DFT results

H loss from SiH3N(CH3)2* to give SiH2N(CH3)2* and H* on the Si-terminated (110) facet of Mo3Si already carrying 14.8 F adatoms per nm², 1.35 nm² of surface per periodic cell by harmonic transition-state theory on optB88-vdW//rev-vdW-DF2 (remark: the same calculation in rev-vdW-DF2 missed its lab check on clean surfaces' barriers; the surface itself rearranges; counts from the reactant's rearranged layer; the top may be too high, as its layer is in a higher form than the reactant's; may include a further rebuilding of the surface; any barrier to entering the layer is left out; the saddle is mainly another motion than the bond's breaking; may be too fast, as any rise to the separated fragments isn't counted) => log10 of the reaction probability per collision from the gas (300 °C, if the layer doesn't block it) -8.3
short-circuited TiN(111)/ZrO2(100)/TiN(111) heterostructure with N-terminated TiN and with ZrO2 in the tetragonal P42/nmc phase, 8-cation-layer film on the polar-phase lattice, indexed pseudocubically, 4-fold axis in the plane parallel to the polar phase's long axis, rock-salt TiN coherently strained to the film, sharp interfaces, monodomain by PBEsol on r²SCAN+rVV10 geometries (remark: not checked against measurements; an electrode reconstructed; an electrode reconstructed in the reference capacitor) => energy relative to the same capacitor with a polar film 87 meV per formula unit, part of the energy relative to the polar capacitor that comes from the two interfaces and the field 0.49 J/m²
hydroxylated monoclinic ZrO2(-111), with 4.5 bridging OH per nm², reaction O-Zr(NMe2)3* → O-ZrH(NMe2)2* + MeN=CH2 (β-hydride elimination; following O-H* + Zr(NMe2)4 → O-Zr(NMe2)3* + HNMe2; the grafted Zr is bonded to two O of the surface), calculated in a cell of 1.33 square nanometers by HSE06-D3(BJ)//r²SCAN+rVV10 (remark: not checked against measurements) => reaction energy (to the separated products) 2.54 eV, reaction energy (to the separated products, at the best site found) 2.26 eV, reaction energy (to the adsorbed products, before desorption) 1.73 eV, desorption energy of the gaseous product 0.80 eV
c-boron nitride, Ag interstitial, at the energy minimum of the migration path by HSE06 (remark: not checked against measurements) => lowest principal value of the elastic dipole (positive if it expands the crystal) (charge 0) 44.1 eV, middle principal value of the elastic dipole (positive if it expands the crystal) (charge 0) 58.1 eV, highest principal value of the elastic dipole (positive if it expands the crystal) (charge 0) 79.0 eV
HfO2(-111) (monoclinic, clean surface), surface Hf atom (bonded to 6 O, and to S of the adsorbate; 1.3 Å below the adsorbate-free surface's top heavy atom) beside reacted MeSH (split into CH3S (on Hf) and H (on O)), surface concentration Γ = 0.76 nm⁻² by r²SCAN+rVV10 (remark: other products may be lower) => shortest bond length Hf-O 2.06 Å, longest bond length Hf-O 2.23 Å, bond length Hf-S (to the adsorbate) 2.60 Å
H-terminated Si(100)-(2×1) (one H per dimer atom), gain peak (mostly the C-C stretch of CH bonded to two C and Ru) in the infrared difference spectrum (after less before, reacting groups only, field normal to the surface, 20 cm-1 line width) of the step Si-H* + Ru(EtCp)(dmpd) → Si-Ru(EtCp)* + Hdmpd (dmpd = 2,4-dimethylpentadienyl), cell covering 1.2 square nanometres by r²SCAN+rVV10 (remark: the product may have lower forms) => harmonic wavenumber 1382 cm-1
Zn4SeS3 [P-43m], vanadium (V, which isn't a vacancy) on Zn's site, an ordered alloy by HSE06 (remark: less sure for a partly filled d or f shell; the host's gap may be too narrow; this method missed its lab check) => transition level above valence band (+1/0) 1.62 eV, transition level below conduction band (+1/0) 1.42 eV
amorphous In-Ga-O with In:Ga = 3:1, In atom (bonded to 6 O; 2.79 Å from the defect) at interstitial H (charge -1; as a hydroxyl; nearest metals Ga at 2.4 Å, In at 2.6 Å, In at 2.7 Å, In at 2.8 Å and In at 2.9 Å) by r2SCAN (remark: such values missed their lab check, which had only other elements; a learned potential made the glass; metals trap two of the electrons, and in HSE06 such forms are almost never as stable as charge +1; includes a lasting rearrangement of the glass) => quadrupole coupling C_Q of ¹¹⁵In 144 MHz, field-gradient asymmetry η 0.40